Computed values

crystal  case  theory  remark  result
amorphous In-Ga-Zn-O (In:Ga:Zn = 1:3:2)  Zn atom (neighbours O at 1.93, 1.94, 1.97 and 2.03 Å; nearest metal Ga at 2.83 Å; 3.93 Å from the defect) at interstitial H (charge +1; as a hydroxyl; nearest metals Ga at 2.4 Å, In at 2.5 Å, In at 2.5 Å, Zn at 2.7 Å and Ga at 2.9 Å)  r2SCAN  such values missed their lab check; a learned potential made the glass  nuclear quadrupole coupling constant C_Q of ⁶⁷Zn 16.1 MHz; EFG asymmetry parameter η 0.66
Rh_3 cluster on the hydroxylated (-111) surface of monoclinic HfO$_{2}$ with 2.3 nm⁻² terminal OH and 2.3 nm⁻² bridging OH  no reaction with the surface  rev-vdW-DF2  the same calculation in r2SCAN+rVV10 missed its lab check; rests on an intact structure that is metastable against reacting with the surface  E(heaped or upright) − E(flat-lying) -0.01 eV